{"formula": "ScPdSn", "sg": "P-62c, #190", "xc": "r2SCAN", "formation energy [eV per atom]": -0.88}
{"formula": "YAgCdF₆", "sg": "P-6, #174", "xc": "r2SCAN", "formation energy [eV per atom]": -3.09}